When ScTi4Co5 (space group P4/mmm) is calculated with r2SCAN + spin-orbit coupling, the magnetic anisotropy constant K is -0.070 MJ/m³ and the magnetocrystalline anisotropy energy is -0.012 meV per magnetic atom.

We ran r2SCAN with HSE06 band edges on W(Sb) in wurtzite-derived Mg2SbN3 (in equilibrium with the phases into which the crystal would decompose) (remark: further charges may be stable) and found that its formation energy in the +1 charge state with the Fermi level at the valence band maximum is -0.86 eV.

When Au1 Br2 Cl1 Fr1 (space group #139) is calculated with r2SCAN+rVV10 shifted to the HSE06 gap, the n(589 nm) is 1.57.

We ran r2SCAN on the yttrium silver fluoride YAg7F12 (space group #2) and found that its splitting between the top valence band and the next same-spin band is 0.00 eV.

We ran r2SCAN with HSE06 band edges on Al(Hf) in Hf1 Na2 O7 Si2 (space group #2) (in the growth that favours it most) (remark: further charges may be stable) and found that its formation energy in the 0 charge state with the Fermi level at the valence band maximum is 1.75 eV and its formation energy in the -1 charge state with the Fermi level at the valence band maximum is 3.79 eV.

When niobium oxytrifluoride (space group #63) is calculated with r2SCAN+rVV10 shifted to the HSE06 gap, the E_onset (direct absorption, α = 10/μm) is 4.80 eV.

We ran r2SCAN on the cerium osmium silicide CeOsSi3 (space group #107) and found that its Vzz at the Os nucleus is -11.2 ×10²¹ V/m², its asymmetry parameter η of the Os EFG tensor is 0.00, its absolute value of the nuclear quadrupole coupling constant of osmium is 233 MHz and its frequency of the uppermost Os NQR line is 116 MHz.

We ran r2SCAN+rVV10 with HSE06 band edges on the rhombohedral GeTe(11-20)/cubic ScNiBi(110) interface (remark: this method missed its lab check) and found that its valence-band offset (film minus the substrate) is -0.37 eV.

We ran r2SCAN + spin-orbit coupling on In4Se3S (space group P63mc) (remark: The undoped crystal's own electrons and holes change the coefficient by 10 μV/K or more up to 10¹⁸ per cm³ at 900 K, and the second set's often at heavier doping and lower temperature too. Those values hang on the gap, and on giving electrons and holes the same relaxation time. r2SCAN usually makes a gap too narrow. HSE06 gives these bands a gap of 1.25 eV) and found that its conductivity-to-relaxation-time ratio (undoped, a direction, 600 K) is 0.00033 ×10¹⁸ per Ω m s, its conductivity-to-relaxation-time ratio (undoped, a direction, 900 K) is 0.012 ×10¹⁸ per Ω m s and its intrinsic c-axis conductivity per unit relaxation time (σc/τ) at T = 600 K is 0.00075 ×10¹⁸ per Ω m s.

We ran r2SCAN + spin-orbit coupling on Co3Pt13 intermetallic (space group #38) and found that its magnetic anisotropy constant K is 1.19 MJ/m³, its magnetocrystalline anisotropy energy is 0.59 meV per magnetic atom, its anisotropy field is 5.2 T, its hardness parameter κ is 2.11 and its upper bound on (BH)_max is 67 kJ/m³.

When electrons in Sc2GeO5 (space group C2/c) is calculated with HSE06 + spin-orbit coupling, the Seebeck coefficient S at T = 300 K and doping concentration 1e+21 cm⁻³ is -29 μV/K.

When the cubic C(100)/tetragonal Si3Ge(110) [diamond structure (100)] interface is calculated with r2SCAN+rVV10 with HSE06 band edges, the valence-band offset (film minus the substrate) is -0.60 eV and the conduction-band offset (film minus the substrate) is 3.88 eV.

When the 197Au Mössbauer parameters of Sc3AuAl3Sn2 intermetallic (space group #189) is calculated with r2SCAN, the Mössbauer quadrupole splitting of gold is -0.91 mm/s, the Vzz at the Au nucleus is -8.54 ×10²¹ V/m² and the asymmetry parameter η of the Au EFG tensor is 0.00.

We ran r2SCAN on YCo5 on GaN(000-1) and found that its interface energy is 0.89 J m⁻².

When the 193Ir Mössbauer spectrum of Ti6IrSb (space group Pm-3) is calculated with r2SCAN, the Mössbauer quadrupole splitting of iridium is -0.07 mm/s, the Vzz at the Ir nucleus is -0.47 ×10²¹ V/m² and the asymmetry parameter η of the Ir EFG tensor is 0.37.

We ran r2SCAN on v(Al)^0 in gallium aluminum oxide Ga3AlO6 (space group #2) (Al-rich) and found that its ΔEf without atomic relaxation is 14.62 eV.

We ran r2SCAN with HSE06 band edges on Mn(Ga) in β-sodium gallate (in the growth that favours it most) and found that its formation energy in the +1 charge state with the Fermi level at the valence band maximum is -1.18 eV and its formation energy in the 0 charge state with the Fermi level at the valence band maximum is 1.25 eV.

When CB electrons in zircon-type cerium(IV) silicate is calculated with HSE06 + spin-orbit coupling (remark: The electrons are so heavy that they may hop rather than move in bands, which the calculation assumes), the Seebeck coefficient S at T = 300 K and doping concentration 1e+18 cm⁻³ is -843 μV/K, the Seebeck coefficient S at T = 300 K and doping concentration 1e+19 cm⁻³ is -644 μV/K, the Seebeck coefficient S at T = 300 K and doping concentration 1e+20 cm⁻³ is -446 μV/K and the Seebeck coefficient S at T = 300 K and doping concentration 1e+21 cm⁻³ is -248 μV/K.

When interstitial vanadium in indium vanadate-V is calculated with r2SCAN with HSE06 band edges (remark: further charges may be stable), the classical barrier height Eb for nonradiative h⁺ capture at q = +4 is 0.31 eV and the emission peak energy for radiative hole capture in charge state +4 is 1.04 eV.

When Ba2Ca2BiSbS (space group I4mm) is calculated with HSE06 + spin-orbit coupling, the undoped a-axis Seebeck coefficient at 300 K is 42 μV/K and the undoped a-axis Seebeck coefficient at 600 K is -9 μV/K.

When p-type carriers in strontium calcium tin sulfide Sr3Ca3SnS8 (space group #166) is calculated with HSE06 + spin-orbit coupling, the maximum power factor divided by relaxation time at 300 K with a Seebeck coefficient magnitude of at least 100 μV/K is 11 ×10¹⁰ W/(m K² s).

When Rh3Ir4Pt2 intermetallic (space group #12) is calculated with r2SCAN, the Vzz at the Pt nucleus is 0.53 ×10²¹ V/m² and the asymmetry parameter η of the Pt EFG tensor is 0.30.

When HfP2 (space group Pnma) is calculated with r2SCAN + spin-orbit coupling (remark: The undoped crystal's own electrons and holes change the coefficient by 10 μV/K or more up to 10²¹ per cm³ at 300 K, up to 10²¹ at 600 K and up to 10²¹ at 900 K, and the second set's often at heavier doping and lower temperature too. Those values, of which some even have their sign reversed, hang on the overlap, and on giving electrons and holes the same relaxation time. r2SCAN can close a real gap. HSE06 gives these bands no gap), the Seebeck coefficient along c at zero doping and T = 300 K is -5 μV/K, the Seebeck coefficient along c at zero doping and T = 600 K is -7 μV/K and the Seebeck coefficient along c at zero doping and T = 900 K is -9 μV/K.

When Pd8AuTe2 (space group C2/m) is calculated with r2SCAN, the Vzz at the Au nucleus is -4.11 ×10²¹ V/m², the asymmetry parameter η of the Au EFG tensor is 0.35, the absolute value of the nuclear quadrupole coupling constant of gold is 54.3 MHz and the frequency of the uppermost Au NQR line is 27.7 MHz.

We ran r2SCAN + spin-orbit coupling on the rubidium neodymium telluride RbNdTe2 (space group #166) and found that its intrinsic carrier concentration at 600 K is 2.4e+14 cm⁻³.

We ran r2SCAN + spin-orbit coupling on Fe2Pd9Ag intermetallic (space group #123) and found that its Fe orbital moment for magnetization along the c axis is 0.066 μ_B and its Fe orbital magnetic moment (spin quantization axis along a) is 0.063 μ_B.

When the 197Au Mössbauer parameters of Nb2Ni9Au intermetallic (space group #123) is calculated with r2SCAN, the Mössbauer quadrupole splitting of gold is -0.16 mm/s, the Vzz at the Au nucleus is -1.53 ×10²¹ V/m² and the asymmetry parameter η of the Au EFG tensor is 0.00.

When Cs6Au2OCl2 (space group C2/m) is calculated with r2SCAN+rVV10, the Vzz at the Au nucleus is -2.50 ×10²¹ V/m², the asymmetry parameter η of the Au EFG tensor is 0.64, the absolute value of the nuclear quadrupole coupling constant of gold is 33.0 MHz and the frequency of the uppermost Au NQR line is 17.6 MHz.

When the 197Au Mössbauer parameters of AgAuIn intermetallic (space group #129) is calculated with r2SCAN, the Mössbauer quadrupole splitting of gold is -1.34 mm/s, the Vzz at the Au nucleus is -12.6 ×10²¹ V/m² and the asymmetry parameter η of the Au EFG tensor is 0.00.

When CB electrons in Cd1 O24 P6 Zr4 (space group #148) is calculated with r2SCAN + spin-orbit coupling (remark: The electrons are so heavy that they may hop rather than move in bands, which the calculation assumes), the Seebeck coefficient S at T = 300 K and doping concentration 1e+21 cm⁻³ is -105 μV/K.

When Mn3Ni intermetallic (space group #194) is calculated with r2SCAN + spin-orbit coupling, the magnetic anisotropy constant K is 0.60 MJ/m³, the magnetocrystalline anisotropy energy is 0.064 meV per magnetic atom, the anisotropy field is 1.9 T, the hardness parameter κ is 1.09 and the upper bound on (BH)_max is 126 kJ/m³.

When LiEuBi intermetallic (space group #62) is calculated with r2SCAN+rVV10, the net magnetization is 2.3 μ_B/atom.